First-principles data

Crystal	Space group	Functional	Result
ordered NbAs₀.₅P₀.₅	P6̄m2	DFT-PBEsol	ρ 7.41 g/cm^3; density of states at the Fermi level 0.20 per eV per atom
La₂GeI₂	P3̄m1	DFT-HSE06	computed band-gap energy 0.7 eV